Crystal; Space group; Case; Functional; Result; experimental value
mackinawite (FeS); P4/nmm; no spin; r²SCAN; "ρ_calc 4.39 g cm⁻³; E_coh per atom 4.12 eV atom⁻¹; electronic density of states at the Fermi level N(EF) 0.405 per eV per atom"; "FeS (mackinawite, P4/nmm): density 4.3 g/cm³ (natural mineral, minor Ni, calculated from X-ray cell); FeS (phase not stated): cohesive energy 792 kJ/mol, or 4.1 eV per atom (heats of formation)"
Eu(N3)F; Cmcm; -; r²SCAN; "ρ_calc 4.36 g cm⁻³; decomposition energy (negative if stable) 174 meV atom⁻¹; E_coh per atom 4.79 eV atom⁻¹"; -